DFT results

r2SCAN+rVV10 run on BaSrOTe in P4/nmm finished: ΔHf = -2.53 eV atom⁻¹
r²SCAN run on SrMg2Zn2 in I4/mmm finished: ΔHf = -0.18 eV atom⁻¹
r²SCAN run on YbSi2 (ytterbium disilicide) in I4_1/amd finished: ΔHf = -0.56 eV atom⁻¹
r2SCAN+U run on PbU4O12 in C2/m finished: ΔHf = -3.07 eV atom⁻¹
r²SCAN run on BaAl3Si in I4mm finished: ΔHf = -0.28 eV atom⁻¹
r²SCAN run on NiIrCuGa in F-43m finished: ΔHf = -0.23 eV atom⁻¹
r²SCAN run on TaMo2 in P-3m1 finished: ΔHf = -0.16 eV atom⁻¹
r2SCAN+rVV10 run on C24H24MnN2O8 in P-1 finished: ΔHf = -0.38 eV atom⁻¹
r²SCAN run on Cm2Ni2Cu in Immm finished: ΔHf = -0.29 eV atom⁻¹
r2SCAN+rVV10 run on Rb2MgUTe4 in P2/m finished: ΔHf = -1.15 eV atom⁻¹
r²SCAN run on Ca2Ni2Ge in C2/c finished: ΔHf = -0.41 eV atom⁻¹
r²SCAN run on YRhGe3 in Pmn2_1 finished: ΔHf = -0.62 eV atom⁻¹
r²SCAN run on Nb6C3N in R3 finished: ΔHf = -0.75 eV atom⁻¹
r²SCAN run on SrCuZn2Al in Imm2 finished: ΔHf = -0.22 eV atom⁻¹
r2SCAN+rVV10 run on ZnTe in Pmmn finished: ΔHf = -0.43 eV atom⁻¹; vs measured: ZnTe (F-43m): formation enthalpy = -28.1 kcal/mol (298 K)
r²SCAN run on Ho2OsGe2 in C2/m finished: ΔHf = -0.79 eV atom⁻¹
r²SCAN run on CsAlW2O8 (cesium aluminum tungstate) in P-3m1 finished: ΔHf = -2.56 eV atom⁻¹
r2SCAN+rVV10 run on BaAuPuTe3 in Cmcm finished: ΔHf = -1.35 eV atom⁻¹
r²SCAN run on Ca2IrSi3 in Fmmm finished: ΔHf = -0.67 eV atom⁻¹
r²SCAN run on K3PuF6 in P2_1/c finished: ΔHf = -3.42 eV atom⁻¹
r2SCAN+rVV10 run on K2PuBr6 in C2/m finished: ΔHf = -1.80 eV atom⁻¹
r²SCAN run on Ca2InIrO6 in P2_1/c finished: ΔHf = -2.10 eV atom⁻¹
r2SCAN+U run on RbFe(HPO3)2 in P6_3mc finished: ΔHf = -1.92 eV atom⁻¹
r2SCAN+rVV10 run on RbGaSbH in P3m1 finished: ΔHf = -0.43 eV atom⁻¹